SCAN gives BaPbZr2O6 in P4/mmm, #123 (remark: doubtful: it includes the strain energy of another functional's geometry) a formation energy per atom of -3.18 eV atom⁻¹. MACE-MPA-0+D3(BJ) (machine-learned potential) gives AuP2SbSe6 in C2, #5 a formation energy per atom of -0.09 eV atom⁻¹. DFT-PBEsol gives ScBi2AlO6 in R3 a formation energy per atom of -2.25 eV atom⁻¹. r2SCAN+D3(BJ) predicts that W2MoReS8 in P-6m2, #187 (remark: doubtful: it includes the strain energy of another functional's geometry) has a formation energy per atom of -0.86 eV atom⁻¹. DFT (r2SCAN) predicts that TaNbCo6Al4 in Pmm2, #25 (remark: doubtful: it includes the strain energy of another functional's geometry) has a formation energy per atom of -0.41 eV atom⁻¹. PBE+U gives Sr2ScCrO5 in Ima2, #46 a formation energy per atom of -3.07 eV atom⁻¹. DFT (LDA) gives TiCrC in P3m1, #156 (remark: doubtful: it includes the strain energy of another functional's geometry) a formation energy per atom of -0.38 eV atom⁻¹. MACE-MPA-0 (machine-learned potential) gives Ta4WC5 in R-3m, #166 a formation energy per atom of -0.47 eV atom⁻¹.